Computed values

Compound  System  Functional  Remark  Elastic constant C$_{44}$ [GPa]  Elastic constant C$_{55}$ [GPa]  Elastic constant C$_{66}$ [GPa]
polar orthorhombic (Pca21) ZrO$_2$ with Cd on 3.12% of the cation sites and compensating vacancies on 1.56% of the O sites  fully relaxed, one Zr$_{31}$CdO$_{63}$ special quasirandom structure (SQS), single-domain, x_1 along the long axis and x_3 along P, with P referenced to fluorite  r²SCAN  not checked against measurements  80  76  110
Hf$_{0.5}$Zr$_{0.5}$O$_2$ (polar orthorhombic, No. 29) doped with Sc and Ta on 3.12% and 3.12% of the cation sites respectively  fully relaxed, one Hf$_{15}$Zr$_{15}$ScTaO$_{64}$ special quasirandom structure (SQS), single-domain, x_1 along the long axis and x_3 along P, with P referenced to fluorite  GGA-PBEsol  not checked against measurements  86  88  127
polar orthorhombic (Pca21) Hf0.5Zr0.5O2 with Ga on 6.25% of the cation sites and compensating vacancies on 1.56% of the O sites  (001) film at -1% biaxial strain, one quasi-random Hf15Zr15Ga2O63 cell, single domain, axis 1 the long one and 3 along the polarization as counted from fluorite  r2SCAN+rVV10  not checked against measurements  77  76  118
polar orthorhombic (space group No. 29) ZrO$_2$ with Sc on 6.25% of cation sites, compensating V_O on 1.56% and uncompensated V_O on 3.12% of O sites  fully relaxed, one Zr$_{30}$Sc$_2$O$_{61}$ special quasirandom structure (SQS), single-domain, x_1 along the long axis and x_3 along P, with P referenced to fluorite  LDA  not checked against measurements  77  84  112
polar orthorhombic (Pca21) HfO$_2$ with Ca on 6.25% of the cation sites and compensating vacancies on 3.12% of the O sites  one Hf$_{30}$Ca$_2$O$_{62}$ quasi-random supercell as a single-domain (001) film, equibiaxial strain of 0%, Voigt axes set with 1 on the long axis and 3 on the polarization vector counted from the fluorite structure  LDA  not checked against measurements  87  84  117
polar orthorhombic (Pca21) Hf$_{0.5}$Zr$_{0.5}$O$_2$ with Er on 18.8% of the cation sites and compensating vacancies on 4.69% of the O sites  fully relaxed, one Hf$_{13}$Zr$_{13}$Er$_6$O$_{61}$ special quasirandom structure (SQS), single-domain, x_1 along the long axis and x_3 along P, with P referenced to fluorite  HSE  not checked against measurements; the polar phase is strongly distorted; a more distorted form of the stress-free polar phase is lower  70  60  85
polar orthorhombic (Pca21) HfO2 with Gd on 3.12% of the cation sites, Sc on 3.12% of the cation sites and compensating vacancies on 1.56% of the O sites  stress-free, one quasi-random Hf30GdScO63 cell, single domain, axis 1 the long one and 3 along the polarization as counted from fluorite  LDA  not checked against measurements  89  92  129
Hf$_{0.5}$Zr$_{0.5}$O$_2$ (polar orthorhombic, No. 29) doped with Lu and Nb on 12.5% and 12.5% of the cation sites respectively  fully relaxed, one Hf$_{12}$Zr$_{12}$Lu$_4$Nb$_4$O$_{64}$ special quasirandom structure (SQS), single-domain, x_1 along the long axis and x_3 along P, with P referenced to fluorite  r²SCAN  not checked against measurements  86  79  120
polar Pca2₁ phase of Hf$_{0.5}$Zr$_{0.5}$O$_2$ with 18.8 cat.% Ti  fully relaxed, one Hf$_{13}$Zr$_{13}$Ti$_6$O$_{64}$ special quasirandom structure (SQS), single-domain, x_1 along the long axis and x_3 along P, with P referenced to fluorite  GGA-PBEsol  not checked against measurements  75  61  111
polar orthorhombic (Pca21) ZrO$_2$ with Ca on 3.12% of the cation sites and compensating vacancies on 1.56% of the O sites  one Zr$_{31}$CaO$_{63}$ quasi-random supercell as a single-domain (111) film, equibiaxial strain of +1%, Voigt axes set with 1 on the long axis and 3 on the polarization vector counted from the fluorite structure  r2SCAN+rVV10  not checked against measurements  79  73  106
polar orthorhombic (Pca21) Hf$_{0.5}$Zr$_{0.5}$O$_2$ with Cr on 12.5% of the cation sites and compensating vacancies on 3.12% of the O sites  fully relaxed, one Hf$_{14}$Zr$_{14}$Cr$_4$O$_{62}$ special quasirandom structure (SQS), single-domain, x_1 along the long axis and x_3 along P, with P referenced to fluorite  GGA-PBEsol  not checked against measurements  78  63  107
orthorhombic (oIII, Pca2_1) HfO$_2$ with 1.56% of its oxygen sites left vacant without charge compensation  (111) thin film biaxially strained by 0%, Hf$_{32}$O$_{63}$ simulation cell, single-domain state, x_1 along the long axis, x_3 along P measured from fluorite  r²SCAN  not checked against measurements  97  94  137
ferroelectric orthorhombic phase of HfO$_2$ with 50% Zr on cation sites, the dopants filling neighbouring cation layers perpendicular to [100] one after another  fully relaxed (zero stress), Hf$_{16}$Zr$_{16}$O$_{64}$ supercell, single ferroelectric domain, Voigt axes 1 ∥ long lattice vector and 3 ∥ P counted from fluorite  HSE  not checked against measurements  95  88  130
polar orthorhombic (Pca21) Hf0.5Zr0.5O2 with Ce on 6.25% of the cation sites  stress-free, one quasi-random Hf15Zr15Ce2O64 cell, single domain, axis 1 the long one and 3 along the polarization as counted from fluorite  r2SCAN+rVV10  not checked against measurements  90  89  126
polar Pca2₁ phase of HfO$_2$ with 6.25 cat.% Si  one Hf$_{30}$Si$_2$O$_{64}$ quasi-random supercell as a single-domain (001) film, equibiaxial strain of -1%, Voigt axes set with 1 on the long axis and 3 on the polarization vector counted from the fluorite structure  LDA  not checked against measurements  91  75  126
polar orthorhombic (Pca21) HfO$_2$ with La on 12.5% of the cation sites and compensating vacancies on 3.12% of the O sites  one Hf$_{28}$La$_4$O$_{62}$ quasi-random supercell as a single-domain (001) film, equibiaxial strain of -2%, Voigt axes set with 1 on the long axis and 3 on the polarization vector counted from the fluorite structure  r2SCAN+rVV10  not checked against measurements; the polar phase is strongly distorted  75  65  97
polar orthorhombic (Pca21) HfO2 with Al on 6.25% of the cation sites, compensating vacancies on 1.56% of the O sites and uncompensated vacancies on 1.56% of the O sites  stress-free, one quasi-random Hf30Al2O62 cell, single domain, axis 1 the long one and 3 along the polarization as counted from fluorite  LDA  not checked against measurements  81  82  124
polar orthorhombic (Pca21) Hf0.5Zr0.5O2 with Al on 6.25% of the cation sites and compensating vacancies on 1.56% of the O sites  (111) film at 0% biaxial strain, one quasi-random Hf15Zr15Al2O63 cell, single domain, axis 1 the long one and 3 along the polarization as counted from fluorite  r2SCAN+rVV10  not checked against measurements  73  59  102
polar orthorhombic (Pca21) ZrO$_2$ with Fe on 18.8% of the cation sites and compensating vacancies on 4.69% of the O sites  fully relaxed, one Zr$_{26}$Fe$_6$O$_{61}$ special quasirandom structure (SQS), single-domain, x_1 along the long axis and x_3 along P, with P referenced to fluorite  HSE  not checked against measurements  67  35  77
polar orthorhombic (Pca21) HfO2 with In on 6.25% of the cation sites and compensating vacancies on 1.56% of the O sites  (001) film at +2% biaxial strain, one quasi-random Hf30In2O63 cell, single domain, axis 1 the long one and 3 along the polarization as counted from fluorite  r2SCAN+rVV10  not checked against measurements  86  71  104
polar o-HfO$_2$ (Pca21) with 12.5% Y on the cation sublattice in adjacent-site clusters and 3.12% compensating vacancies on the O sublattice  fully relaxed (zero stress), Hf$_{28}$Y$_4$O$_{62}$ supercell, single ferroelectric domain, Voigt axes 1 ∥ long lattice vector and 3 ∥ P counted from fluorite  LDA  not checked against measurements  78  71  104
polar Pca2₁ phase of Hf$_{0.5}$Zr$_{0.5}$O$_2$ with 3.12 cat.% Ge  fully relaxed, one Zr$_{16}$Hf$_{15}$GeO$_{64}$ special quasirandom structure (SQS), single-domain, x_1 along the long axis and x_3 along P, with P referenced to fluorite  r²SCAN  not checked against measurements  87  78  118
polar orthorhombic (Pca21) ZrO$_2$ with Mg on 3.12% of the cation sites and compensating vacancies on 1.56% of the O sites  one Zr$_{31}$MgO$_{63}$ quasi-random supercell as a single-domain (001) film, equibiaxial strain of +3%, Voigt axes set with 1 on the long axis and 3 on the polarization vector counted from the fluorite structure  r2SCAN+rVV10  not checked against measurements  71  44  77
polar orthorhombic (Pca21) Hf$_{0.5}$Zr$_{0.5}$O$_2$ with Be on 3.12% of the cation sites and compensating vacancies on 1.56% of the O sites  one Zr$_{16}$Hf$_{15}$BeO$_{63}$ quasi-random supercell as a single-domain (001) film, equibiaxial strain of -2%, Voigt axes set with 1 on the long axis and 3 on the polarization vector counted from the fluorite structure  LDA  not checked against measurements  87  82  129